Computed values

Q: What does r2SCAN give for Sr4Zr3O10 in Pbca?
A: The mass density is 5.27 g/cm³, the energy relative to competing phases is 5 meV per atom and the crystal binding energy relative to isolated atoms is 6.61 eV/atom.

Task: estimate the r²SCAN+U result for Mg1 O8 V4 in P$\bar{1}$.
Answer: mass density 4.10 g/cm³ and energy relative to competing phases 101 meV per atom

Task: estimate the r2SCAN result for Hf7RuO16 in P1.
Answer: mass density 9.97 g/cm³, energy relative to competing phases 77 meV per atom and crystal binding energy relative to isolated atoms 7.41 eV/atom

Q: What does PBEsol give for TiTa8 in I4/mmm?
A: The mass density is 15.77 g/cm³, the energy relative to competing phases is 23 meV per atom and the density of states at the Fermi level is 1.50 per eV per atom.

Q: What does r2SCAN give for HfVSi in Pnma?
A: The mass density is 9.01 g/cm³, the energy relative to competing phases is 21 meV per atom, the crystal binding energy relative to isolated atoms is 6.02 eV/atom and the density of states at the Fermi level is 0.56 per eV per atom.

Q: What does r²SCAN+rVV10 give for Cd2 Mg1 Se3 in Imm2?
A: The mass density is 4.88 g/cm³, the energy relative to competing phases is 8 meV per atom and the crystal binding energy relative to isolated atoms is 3.06 eV/atom.

Q: What does r²SCAN+rVV10 give for Zn2Pb2SbP3 in C2?
A: The mass density is 6.17 g/cm³, the energy relative to competing phases is 183 meV per atom, the crystal binding energy relative to isolated atoms is 2.89 eV/atom and the density of states at the Fermi level is 0.01 per eV per atom.

Q: What does r2SCAN give for TlSe-type InGaTe$_2$ in I4/mcm?
A: The mass density is 5.90 g/cm³, the energy relative to competing phases is 103 meV per atom and the crystal binding energy relative to isolated atoms is 2.80 eV/atom.

Task: estimate the r2SCAN result for lead(II) oxide in P4/nmm.
Answer: mass density 8.74 g/cm³, energy relative to competing phases -196 meV per atom and crystal binding energy relative to isolated atoms 4.08 eV/atom
In the lab, it shows a density of 9350 kg/m³, or 9.35 g/cm³ (red, 298 K) and a cohesive energy of 3.4214 eV per atom (red, 0 K).

Task: estimate the r²SCAN+U result for Ca1 Ga1 La1 O6 Ti1 in Pc.
Answer: mass density 5.65 g/cm³ and energy relative to competing phases 0 meV per atom

Q: What does r²SCAN+U give for perovskite Mn$_2$CrSbO$_6$?
A: The mass density is 5.92 g/cm³ and the energy relative to competing phases is 31 meV per atom.

Task: estimate the r2SCAN result for Cu2HfIn in P63/mmc.
Answer: mass density 10.68 g/cm³, energy relative to competing phases -11 meV per atom, crystal binding energy relative to isolated atoms 4.37 eV/atom and density of states at the Fermi level 0.31 per eV per atom

Task: estimate the r2SCAN result for Gd1 Hg1 Ni2 in Pmma.
Answer: mass density 11.30 g/cm³, energy relative to competing phases -5 meV per atom, crystal binding energy relative to isolated atoms 3.82 eV/atom and density of states at the Fermi level 0.66 per eV per atom

Q: What does r²SCANh give for Be8 Ir1 S16 Zn7 in P1?
A: The mass density is 3.76 g/cm³ and the energy relative to competing phases is 131 meV per atom.

Task: estimate the r²SCAN+rVV10 result for La1 O1 Sn1 in P4/nmm.
Answer: mass density 6.55 g/cm³, energy relative to competing phases -52 meV per atom, crystal binding energy relative to isolated atoms 5.92 eV/atom and density of states at the Fermi level 0.20 per eV per atom

Task: estimate the r²SCAN+rVV10 result for Ge1 Hg2 P4 Si1 in I$\bar{4}$.
Answer: mass density 6.04 g/cm³, energy relative to competing phases 8 meV per atom and crystal binding energy relative to isolated atoms 3.13 eV/atom

Q: What does r2SCAN give for O3 Rb2 Zn2 in C2/m?
A: The mass density is 5.05 g/cm³, the energy relative to competing phases is 12 meV per atom and the crystal binding energy relative to isolated atoms is 3.33 eV/atom.

Q: What does r2SCAN give for C1 V3 in Cmcm?
A: The mass density is 6.38 g/cm³, the energy relative to competing phases is 29 meV per atom, the crystal binding energy relative to isolated atoms is 5.81 eV/atom and the density of states at the Fermi level is 0.46 per eV per atom.

Task: estimate the r2SCAN result for Co1 F48 In8 P7 in P$\bar{1}$.
Answer: mass density 3.69 g/cm³ and crystal binding energy relative to isolated atoms 3.96 eV/atom

Task: estimate the r²SCAN+rVV10 result for palladium selenite in P2$_1$/m.
Answer: mass density 5.16 g/cm³, energy relative to competing phases 5 meV per atom and crystal binding energy relative to isolated atoms 3.84 eV/atom

Task: estimate the r2SCAN result for Al72 La23 Nb1 in P$\bar{6}$m2 (NSP calculation).
Answer: mass density 4.10 g/cm³, crystal binding energy relative to isolated atoms 4.16 eV/atom and density of states at the Fermi level 0.358 per eV per atom

Q: What does HSE06 give for Ag26 F27 Hg1 in Fm$\bar{3}$m?
A: The mass density is 6.90 g/cm³ and the energy relative to competing phases is 13 meV per atom.

Q: What does r²SCAN0 give for Be1 Ca7 Mg24 O32 in Cm?
A: The mass density is 3.54 g/cm³ and the energy relative to competing phases is 120 meV per atom.

Q: What does r²SCAN+rVV10 give for Cu2 Mg1 Se4 Zr1 in I$\bar{4}$2m?
A: The mass density is 4.89 g/cm³, the energy relative to competing phases is 135 meV per atom and the crystal binding energy relative to isolated atoms is 4.25 eV/atom.

Task: estimate the r2SCAN result for B6 Ni21 V2 in Fm$\bar{3}$m (NSP calculation).
Answer: mass density 8.40 g/cm³, crystal binding energy relative to isolated atoms 5.24 eV/atom and density of states at the Fermi level 0.75 per eV per atom

Task: estimate the r²SCAN+rVV10 result for Ga2 Mg2 S4 Se1 in P$\bar{3}$m1.
Answer: mass density 3.54 g/cm³, energy relative to competing phases 42 meV per atom and crystal binding energy relative to isolated atoms 3.91 eV/atom

Task: estimate the r2SCAN result for Li2PbO3 in C2/c.
Answer: mass density 6.97 g/cm³, energy relative to competing phases -36 meV per atom and crystal binding energy relative to isolated atoms 4.00 eV/atom

Task: estimate the r2SCAN result for B1 N2 Zr4 in Cmcm.
Answer: mass density 6.72 g/cm³, energy relative to competing phases 56 meV per atom, crystal binding energy relative to isolated atoms 6.84 eV/atom and density of states at the Fermi level 0.31 per eV per atom

Task: estimate the r²SCAN+rVV10 result for Cd5 Se1 Te4 in I$\bar{4}$.
Answer: mass density 5.75 g/cm³, energy relative to competing phases 5 meV per atom and crystal binding energy relative to isolated atoms 2.49 eV/atom

Task: estimate the r²SCAN+rVV10 result for In2ThSe3 in P21/m.
Answer: mass density 6.09 g/cm³, energy relative to competing phases 120 meV per atom and crystal binding energy relative to isolated atoms 4.41 eV/atom

Task: estimate the r²SCAN+rVV10 result for Cd1 Se1 Te1 Zn1 in R3m.
Answer: mass density 5.65 g/cm³, energy relative to competing phases 105 meV per atom and crystal binding energy relative to isolated atoms 2.62 eV/atom

Q: What does r2SCAN give for NaAuTe in P63/mmc?
A: The mass density is 7.22 g/cm³, the energy relative to competing phases is 17 meV per atom, the crystal binding energy relative to isolated atoms is 2.87 eV/atom and the density of states at the Fermi level is 0.03 per eV per atom.